Calculated properties

With DFT (PBEsol), we obtain for Ti3Pt4 (space group I4/mmm) a formation energy of -0.82 eV per atom.
Calculations on Mg2YSbO6 (space group R3) with SevenNet-l3i5 (machine-learned potential) yield a formation energy of -2.50 eV per atom.